Pb$_{2}$CdSnTe$_{4}$ in P2/m, No. 10 | SevenNet-l3i5 (machine-learned potential) | bulk modulus 40 GPa
Hg$_{2}$Zn$_{4}$SeTe$_{5}$ in P3m1, No. 156 | DFT-PBEsol | bulk modulus 48 GPa
CaCd in Pnma, No. 62 | DFT-r2SCAN | bulk modulus 32 GPa
HgAt$_{2}$ in I$\bar{4}$2d, No. 122 | PET-MAD-S 1.6 (machine-learned potential) | bulk modulus 11 GPa
W2Mn4GeSi in P4/mmm | PET-OMat-S (machine-learned potential) | bulk modulus 256 GPa
rock-salt HgS in Fm-3m | MACE-MPA-0 (machine-learned potential) | bulk modulus 69 GPa [measured: HgS (cinnabar): bulk modulus 19.4 GPa (isothermal, powder XRD)]
Ca$_{2}$Mo$_{2}$NO$_{5}$ in P4/mmm, No. 123 | MACE-MPA-0 (machine-learned potential) | bulk modulus 161 GPa
LiAg2SbSe4 in P-42m | DFT-PBEsol | bulk modulus 10 GPa
ThSeF$_{2}$ in Pmmn, No. 59 | SevenNet-l3i5 (machine-learned potential) | bulk modulus 110 GPa
Ti$_{4}$CuNi in P4/mmm, No. 123 | EAM (force field) (remark: doubtful: it relaxed to a cell whose proportions differ from the given one's by over 8%) | bulk modulus 114 GPa
La$_{3}$Se$_{4}$ in R$\bar{3}$m, No. 166 | rVV10 | bulk modulus 35 GPa
NiAg$_{8}$ in I4/mmm, No. 139 | PET-OMat-S (machine-learned potential) | bulk modulus 96 GPa
NaCuHgSiS$_{4}$ in I$\bar{4}$, No. 82 | DFT (LDA) | bulk modulus 72 GPa
Tl$_{2}$Se in P$\bar{3}$m1, No. 164, at the lattice parameters of In$_{2}$Se | DFT-r2SCAN | bulk modulus 46 GPa
TaCuSi in P63/mmc | SevenNet-0 (machine-learned potential) | bulk modulus 207 GPa
ZrB in Pnma, No. 62 | DFT-HSE06 | bulk modulus 190 GPa
TlNiScF$_{6}$ in P312, No. 149 | DFT-r2SCAN | bulk modulus 41 GPa
EuNi$_{2}$Ga in P6$_{3}$/mmc, No. 194 | DFT-PBEsol | bulk modulus 73 GPa
Sc3Al in Pm-3m, on the lattice of Sc3Sn | SevenNet-0 (machine-learned potential) | bulk modulus 50 GPa
MoMnNi2 in I4/mmm | MACE-MPA-0 (machine-learned potential) | bulk modulus 183 GPa
Cd$_{2}$SSe in P3m1, No. 156 | SevenNet-l3i5 (machine-learned potential) | bulk modulus 50 GPa
Ni3Cd in I4/mmm, on the lattice of Ni3Ga | DFT-PBEsol | bulk modulus 304 GPa
Ba2CdSeO6 in Fm-3m | SevenNet-0 (machine-learned potential) | bulk modulus 110 GPa
TaIr$_{2}$ in Fd$\bar{3}$m, No. 227 | DFT-r2SCAN | bulk modulus 320 GPa
AgGaS$_{2}$ in P3m1, No. 156 | DFT-r2SCAN | bulk modulus 82 GPa [measured: AgGaS2 (chalcopyrite, I-42d): bulk modulus 67 GPa]
CuSiO$_{3}$ in R3c, No. 161 | MACE-MPA-0 (machine-learned potential) | bulk modulus 229 GPa
NdNi2Al5 in No. 71 | MACE-MPA-0 (machine-learned potential) | bulk modulus 98 GPa
Al | DFT-HSE06 | bulk modulus 82 GPa [measured: bulk modulus 72.2 GPa (fcc, 298 K)]
Cu2MnSnS4 in Aem2 | SevenNet-l3i5 (machine-learned potential) | bulk modulus 64 GPa
In5Ga2P6As in R3m | SevenNet-l3i5 (machine-learned potential) | bulk modulus 60 GPa
Y2Pt5P2 in P4/mmm | DFT-PBEsol | bulk modulus 174 GPa
HfAgSi$_{2}$ in P4/nmm, No. 129 | DFT-PBEsol | bulk modulus 136 GPa